First-principles data

DFT-PBEsol gives CuIn₅Se₈ (space group P4̄2m) (-1% biaxial strain in the (001) plane) a ΔE vs. the undeformed cell of 1.018 meV per atom and a ⟨σ∥⟩ (tension positive) of -0.498 GPa. GFN1-xTB (tight binding) gives GaAl6As6Sb (space group R3m) (-0.5% biaxial strain in the (0001) plane) a ΔE vs. the undeformed cell of 0.442 meV per atom and a ⟨σ∥⟩ (tension positive) of -0.634 GPa. DFT-PBE predicts that ordered TiSi₀.₅Ge₀.₅ (space group Pmmm) (+1.5% biaxial strain in the (001) plane, other dimensions held) (remark: doubtful) has a ΔE vs. the undeformed cell of 6.848 meV per atom. DFT-PBEsol predicts that TiSiO₄ (space group P2) (+3% uniaxial strain along [001], other dimensions held) has a ΔE vs. the undeformed cell of 2.239 meV per atom and a uniaxial tensile stress (negative in compression) of 1.591 GPa. DFT-PBEsol predicts that Pb₂Ti₄O₉F₂ (space group C2/m) (+2.25% shear strain between [010] and [100]) has a ΔE vs. the undeformed cell of 1.132 meV per atom and a σ_shear of 1.307 GPa. SevenNet-0 (machine-learned potential) predicts that BaSrTi₂O₆ (space group P4/mmm) (+4.5% shear strain between [110] and [001]) has a ΔE vs. the undeformed cell of 6.151 meV per atom and a σ_shear of 4.180 GPa. DFT (LDA) gives wurtzite InAs (space group P6₃mc) (+0.75% shear strain between [1-100] and [11-20]) a ΔE vs. the undeformed cell of 0.099 meV per atom and a σ_shear of 0.181 GPa. PET-OMat-S (machine-learned potential) predicts that CrTi₂HfN₄ (space group P2/m) (-0.8% biaxial strain in the (001) plane) has a ΔE vs. the undeformed cell of 1.654 meV per atom and a ⟨σ∥⟩ (tension positive) of -3.344 GPa.